DFT results

Compound; Symmetry; System; Functional; Remark; Defect formation enthalpy ΔHf [eV]
BaBi4O6Cl2; I4/mmm, #139; V_O^{0} defect (next to 4 Bi), 26-atom simulation cell, with respect to the elemental phases; rVV10; -; 3.87
W2Mo2GeSi7; P4mm; neutral W vacancy (next to 4 Ge and 6 Si), 48-atom cell, from the pure elements; optPBE-vdW; doubtful: it includes the strain energy of another functional's geometry; 2.51
CrFeNi6; P4/mmm, #123; Fe_Cr^{0} defect, 32-atom simulation cell, with respect to the elemental phases; GGA-PBEsol; -; -0.31
Pb7S5Se2; P-1, #2; V_Se^{0} defect, 28-atom simulation cell, with respect to the elemental phases; PET-OMat-S (machine-learned potential); -; 2.21
Y4Sb3Bi; Pm-3m; neutral Y vacancy (next to 6 Sb), 32-atom cell, from the pure elements; GGA-PBEsol; -; 4.86
Ca2IrCuN; P4/mmm, #123; V_Cu^{0} defect, 30-atom simulation cell, with respect to the elemental phases; BEEF-vdW; doubtful: it includes the strain energy of another functional's geometry; 0.23
Ti3VGe4Si4; C2, #5; Si_Ge^{0} defect (next to 3 Ge, 2 Si, 2 Ti and 3 V), 36-atom simulation cell, with respect to the elemental phases; r2SCAN+SOC; doubtful: it includes the strain energy of another functional's geometry; -0.26
Sn2Ge2S3Se5; P3m1, #156; V_Ge^{0} defect (next to 6 Se), 36-atom simulation cell, with respect to the elemental phases; r²SCAN; doubtful: it includes the strain energy of another functional's geometry; 2.96